AgPdTe (space group F-43m) / r²SCAN / CIE L* 56 / CIE a* -8 / b* -20 / chroma (C*<sub>ab</sub>) 22
Sr<sub>4</sub>NiGa<sub>3</sub> (space group Pmm2) / r²SCAN / CIE L* 75 / CIE a* 2 / b* 2 / chroma (C*<sub>ab</sub>) 3